Simulation summary

formula  symmetry  case  method  remark  result
alpha-quartz SiO2  -  substitutional C on the O site, total spin moment of 1 μB in the +1 charge state and 2 μB in the 0 charge state, with a metastable structure in the 0 charge state  DFT-r2SCAN  one charge is never the lowest (negative U); from an extrapolated curve; such values missed their lab check  lattice relaxation energy in charge state 0, starting from the relaxed structure of charge state +1 2.64 eV
chlorine incorporated in place of oxygen in an amorphous InGaZnO4 network quenched at 3 kelvin per picosecond  -  O site, original bond lengths Ga–O 1.88 Å, Zn–O 2.02 and 2.10 Å, In–O 2.29 Å  DFT-r2SCAN  a learned potential made the glass; not checked against measurements; one site in one model; includes a lasting rearrangement of the glass  reaction energy for filling the oxygen vacancy with ½Cl2 (charge state 0 → +1, Fermi level at the CBM, negative if favorable) -2.60 eV; reaction energy for filling the oxygen vacancy with ½Cl2 (charge state +2 → +1, Fermi level at the CBM, negative if favorable) -1.90 eV
baddeleyite-type HfO2  -  pair made of substitutional Si on the Hf site and a F interstitial defect, charge -1, C1 symmetry, local vibrational mode: the 4th highest of 4  DFT-r2SCAN  its lab check passed, but had no case like this  harmonic vibrational frequency shift on substituting ³⁰Si for the defect's ²⁸Si -4.6 cm⁻¹; change in harmonic vibrational frequency on ¹⁸O labelling of one ¹⁶O lying 1.63 Å from the Si of the defect -32.7 cm⁻¹
Mo(110)-(2×1)-O (0.5 ML, threefold hollow sites) after adsorption of 7.2 F atoms/nm²  -  removal of one surface atom as MoOF4(g), surface area of 1.12 nm² per cell  r2SCAN+rVV10  not checked against measurements; a rebuilt layer, which a real surface needn't reach; an upper bound  energy of removal at the most favourable site found, using surface ligands where any are needed 6.22 eV
rutile-structured TiO2 with Ti-site co-substitution of 1 Al and 1 Ta per 8-f.u. supercell  -  configuration: lowest energy found, film: (110) pseudomorphic on RuO2, space group: Cm, axes: ideal rutile with a ≤ b, single domain, 0 K, fixed strain  DFT-PBEsol  the same calculation in r2SCAN+rVV10 missed its lab check; for one orientation of the dopants; the cell is polar, so this may be a frozen ferroelectric's response; undoped rutile TiO2 comes out much too soft  ⟨ε_s⟩ 115; static dielectric constant perpendicular to the film 87.5; static κ along the a axis 91.1; ε_b(0) 91.1; static permittivity parallel to the c axis 162
non-crystalline Ta2O5 with 4.7 surface OH groups per square nanometer  -  3-hexyne adsorbed, A = 1.27 nm² per cell  transition-state theory on ωB97M-V//r2SCAN+rVV10  not checked against measurements; one patch of a glass that a learned potential made; the slab has a lower form  Arrhenius E_a for molecular desorption at 250 °C 0.88 eV; base-10 logarithm of the rate constant for desorption of the intact molecule in s⁻¹ at 150 °C 6.5; base-10 logarithm of the rate constant for desorption of the intact molecule in s⁻¹ at 250 °C 8.6; base-10 logarithm of the rate constant for desorption of the intact molecule in s⁻¹ at 350 °C 9.9; base-10 logarithm of the rate constant for desorption of the intact molecule in s⁻¹ at 450 °C 10.9
Mo on free-standing pristine 1L h-BN under +6% biaxial strain (tensile)  -  at its adsorption site  r2SCAN+rVV10  -  q_Bader(Mo) 0.11 e; Hirshfeld spin moment of Mo 5.59 μ_B; total magnetic moment 6 μ_B; shortest Mo-B distance 2.75 angstrom
beta-Si3N4  -  substitutional Pt on the Si site, charge +1, spin 1/2, about Cs symmetry, nucleus: N with 2 Si at 1.76 Å and 1 Pt at 2.00 Å, 2.0 Å from the atom with the most spin  DFT-HSE06  -  ¹⁴N A-tensor eigenvalue of smallest magnitude -2.43 MHz; nitrogen-14 hyperfine interaction tensor eigenvalue with the middle absolute value -3.59 MHz; ¹⁴N HFC tensor principal value of greatest magnitude 14.0 MHz; core contribution to A_iso(¹⁴N) -5.08 MHz
(CH3)3CNH adsorbed on Mo/Si-terminated tetragonal MoSi2(110)  -  -  rev-vdW-DF2  this method missed its lab check  energy of formation from CH4(g), NH3(g) and H2(g) 1.62 eV
bare α-Al2O3(0001)  -  C atom (in CH3; bonded to 3 H, and to Al of the surface; one of 2 alike) of reacted AlMe3 (split into CH3Al (on O) and 2 × CH3 (on Al)), coverage 0.73 per nm²  PBEsol ΔSCF on r2SCAN+rVV10 geometries  its lab check passed, but had no case like this; other products may be lower  carbon 1s ionisation energy referred to the adsorbate-free surface's vacuum level after calibration against a single measured line 287.79 eV
H-terminated Si(100)-(2×1), one H per surface dimer atom  -  reaction [C4H9O3P]H* + HfCl4 → [C4H9O3P]HfCl3* + HCl at a full inhibitor layer of butylphosphonic acid (bound by BuPO3H2 + H* → PC4H10O3* + H2; 5.1 per nm²), A = 1.18 nm², P = 10 Pa  transition-state theory on optB88-vdW//r2SCAN+rVV10  not checked against measurements; a chelated product may be lower; from a constrained structure, not a true saddle; the products lie above the transition state; with estimated vibrations  log10 of net reaction events per site per second at 150 °C, disregarding competing reactions -19.9; log10 of net reaction events per site per second at 250 °C, disregarding competing reactions -15.7; log10 of net reaction events per site per second at 350 °C, disregarding competing reactions -12.9
bare (0001)-oriented cobalt surface  -  surface Co atom (bonded to H and 9 Co; level with the adsorbate-free surface's top heavy atom; one of 2 alike) beside reacted BuSH (split into C4H9S (on Co) and H (on Co)), coverage = 1.19/nm2  r2SCAN ΔSCF on r2SCAN+rVV10 geometries  its lab check passed, but had no case like this; its calibration, in a metal, may not carry over; other products may be lower; about the mean of a spin-split line  Co 2p3/2 core-level binding energy relative to E_F (calibrated against one experimental peak) 778.35 eV
reactant-side complex in the gas-phase protolytic ligand exchange WCl5 + HN(CH3)2 → W(N(CH3)2)Cl4 + HCl  -  doublet spin state  r2SCAN-D4//ωB97X-D3(BJ)  not checked against measurements; strong spin-orbit coupling is left out  ΔH_298 with respect to the isolated reactants -123.9 kJ/mol
SrHfO3 with the perovskite structure  -  single-domain (001) film, +3% biaxial epitaxial strain, Pnma, a_pc ≤ b_pc, at 0 K and constant strain  DFT-PBEsol  not checked against measurements  minimum eigenvalue of the total (electronic + ionic) dielectric tensor 27.8; intermediate principal value of the static permittivity tensor 44.1; static relative permittivity ε_r (maximum principal value) 79.2
substitutional Ag at a site 4.1 Å below the Cu(111) surface  -  -  BEEF-vdW on rescaled rev-vdW-DF2 geometries  the same calculation in rev-vdW-DF2 missed its lab check on pure metals  reaction energy ΔE for host + Ag(s) → Ag-substituted host + Cu(s) 0.47 eV
low-k organosilicate glass (SiCOH) with a 2:3 CH3:Si ratio (Si27C18O45H54 supercell)  -  reaction Si-O + HCl → Si-Cl + H-O of one molecule with one Si-O bond, post-reaction structure for a 1.62 Å scissile bond chosen as representative, where the attacked silicon had 4 O ligands and the leaving oxygen bound 2 Si at 139° to the bond  r2SCAN+rVV10  the glass is a bond-switching model  attacked-Si Bader charge 3.20 e; Bader effective charge of the departing O atom -1.46 e; q_Bader(Cl of the molecule) -0.76 e; Bader charge of the transferred hydrogen 0.64 e
non-crystalline In–Ga–Zn oxide with [In]:[Ga]:[Zn] = 2:2:1  -  Zn atom (bonded to 4 O; 2.49 Å from the defect) at interstitial H (charge -1; as H on metal; nearest metals In at 1.9 Å, In at 2.0 Å, Zn at 2.5 Å, Ga at 2.7 Å and Zn at 3.1 Å)  LAK on r2SCAN geometries  such values missed their lab check; a learned potential made the glass; usually not the lowest form at this charge; includes a lasting rearrangement of the glass  ⁶⁷Zn quadrupolar coupling constant C_Q -25.3 MHz
isolated system of one neutral zirconium atom and one neutral gold atom  -  energetically most favorable electronic state identified  scalar-relativistic r2SCAN  -  energy spacing of the two most stable electronic configurations identified at an interatomic distance of 0.45 Å 0.52 eV; energy spacing of the two most stable electronic configurations identified at an interatomic distance of 0.5 Å 0.96 eV; energy spacing of the two most stable electronic configurations identified at an interatomic distance of 0.6 Å 0.22 eV; energy spacing of the two most stable electronic configurations identified at an interatomic distance of 0.7 Å 0.23 eV; energy spacing of the two most stable electronic configurations identified at an interatomic distance of 0.9 Å 0.11 eV; energy spacing of the two most stable electronic configurations identified at an interatomic distance of 1 Å 0.14 eV
non-crystalline In–Ga–Zn oxide with [In]:[Ga]:[Zn] = 2:1:1  -  O atom (bonded to 3 In and 1 Zn; to 3 In without the defect; 3.72 Å from the defect) at an O vacancy holding one H (charge +1; as H on metal; the missing O was bonded to 1 In, 1 Ga and 2 Zn; nearest metals In at 1.9 Å, Zn at 2.0 Å, Zn at 2.1 Å, Ga at 2.2 Å and Ga at 3.6 Å)  HSE06 on r2SCAN geometries  such values missed their lab check; a learned potential made the glass  ¹⁷O quadrupolar coupling constant C_Q 4.31 MHz
the aqueous cleavage of the Si-O bond of Si(CH3)3-OH (a cluster model of a low-k organosilicate) by HF  -  3 further explicit waters, etchant at 1 mol/L, direct path with no adduct  r2SCAN-D4/SMD//B3LYP-D4  this method missed its lab check; the change with temperature is unreliable  lg(k/s⁻¹) per bond from Eyring theory at 80 °C and c(etchant) = 1 mol/L -2.8
RuOF4 + Al(CH3)3 → RuO(CH3)F3 + Al(CH3)2F (gas-phase ligand exchange)  -  -  transition-state theory with Eckart tunneling on r2SCAN-D4//ωB97X-D3(BJ) (ωB97X-V for some structures)  not checked against measurements; overstated, as the saddle lies below the reactants  log₁₀ of the rate coefficient in cm³ molecule⁻¹ s⁻¹ at 100 °C in the high-pressure limit -9.5; log₁₀ of the rate coefficient in cm³ molecule⁻¹ s⁻¹ at 200 °C in the high-pressure limit -9.8; log₁₀ of the rate coefficient in cm³ molecule⁻¹ s⁻¹ at 300 °C in the high-pressure limit -10.4; log₁₀ of the rate coefficient in cm³ molecule⁻¹ s⁻¹ at 400 °C in the high-pressure limit -10.9
aqueous equilibrium [Fe(CN)3(H2O)3]⁻ + CN⁻ ⇌ [Fe(CN)4(H2O)2]²⁻ + H2O  -  ligand, in any protonation state: cyanide  LC-ωPBE-D3(BJ)/SMD//B3LYP-D4 with no outer waters  the same calculation in ωB97M-V/SMD missed its lab check; the method's mean absolute error on like measurements is 8.8 log units; a species may have a lower form  lg K for complex formation at 25 °C 12.3
bare Ru(0001)  -  reaction HfCp(NMe2)3 → Hf(C5H5)(NMe2)2* + NMe2* (HfCp(NMe2)3 = (cyclopentadienyl)tris(dimethylamido)hafnium) at a full inhibitor layer of benzenethiol (bound by PhSH → C6H5* + S* + ½ H2; 1.9 per nm²), 1.57 nm² cell  optB88-vdW//r2SCAN+rVV10  not checked against measurements; the inhibitors move aside, over an unknown barrier  energy change of reaction from isolated reactants to adsorbed products -0.35 eV
Si2Cl6 surface species on a Mo3Si(110) slab with silicon termination  -  -  RPBE//rev-vdW-DF2  the same calculation in rev-vdW-DF2 missed its lab check  ΔE_ads (negative for stable adsorption) 0.93 eV; energy of formation from HCl(g), SiH4(g) and H2(g) -3.08 eV
Cu2O(100) with 5.6 bridging OH per nm² (a model of copper's native oxide)  -  reaction [C5H7O2]* + Hf(NMe2)4 → NMe2* + [C5H7O2]Hf(NMe2)3* (Hf(NMe2)4 = tetrakis(dimethylamido)hafnium) at a full inhibitor layer of acetylacetone (enol) (bound by Hacac + OH* → C5H7O2* + H2O; 2.8 per nm²), 1.43 nm² cell, gas at 10 Pa  transition-state theory on HSE06-D3(BJ)//r2SCAN+rVV10  not checked against measurements; a surface atom is drawn up, over an unknown barrier; from a constrained structure, not a true saddle; in the adsorbed product the ligand only bridges to the surface; the product can fall back, so it assumes a further step that takes 1 s; with estimated vibrations  log10 of net reaction events per site per second at 150 °C, disregarding competing reactions -25.4; log10 of net reaction events per site per second at 250 °C, disregarding competing reactions -21.9; log10 of net reaction events per site per second at 350 °C, disregarding competing reactions -21.1
initially bare InP(110), after adsorbing 4.1 F per nm²  -  1.47 nm² cell  r2SCAN+rVV10  a rebuilt layer, which a real surface needn't reach  q_F from Bader charge analysis, averaged over added F with 1 P in the first coordination shell -0.82 e; average F–P bond length of added F bonded to 1 P 1.561 angstrom
gaseous FeH(CO)2  -  name: dicarbonylhydridoiron  ωB97X-D3(BJ)  a ground state's spin is unsure  lowest CO ligand spin population (Hirshfeld) -0.02; highest CO ligand spin population (Hirshfeld) 0.00
bare (111)-oriented rhodium surface  -  O atom (in C4O4W; bonded to C; one of 3 alike) of reacted W(CO)6 (split into C4O4W (on Rh) and 2 × CO (on Rh)), coverage = 1.01/nm2  r2SCAN+rVV10  other products may be lower  oxygen–carbon bond length 1.14 angstrom; z coordinate relative to the highest non-hydrogen atom of the slab without adsorbate 4.4 angstrom
wurtzite Ga0.75Sc0.25N doped with 4.17% Lu on the cation sites  -  σ = 0, single SQS configuration, Ga34Sc12Lu2N48  DFT-PBEsol  the same calculation in r2SCAN+rVV10 missed its lab check  high-frequency dielectric constant perpendicular to the c axis 6.22; high-frequency relative permittivity ε_∞ along c 6.39
isolated system of one neutral tin atom and one neutral iodine atom  -  most stable electronic state found within the spin-unrestricted approach  scalar-relativistic r2SCAN  spin-contaminated, so the true ground state's may differ  N↑ − N↓ at 0.6 Å separation 1
niobium silicide (Nb3Si2)  P4/mbm  -  rev-vdW-DF2  -  phonon cutoff frequency ν_max, excluding LO–TO splitting 456 cm⁻¹; phonon zero-point energy 0.045 eV/atom; vibrational contribution to the molar entropy at 298 K, per mole of formula units 126.3 J/(mol K)
titanium boride (TiB2)  P6/mmm  Ni interstitial migration  HSE06 on r2SCAN geometries  not checked against measurements; a hybrid on so coarse a k-mesh is unreliable in a metal  migration barrier within the (001) plane 0.36 eV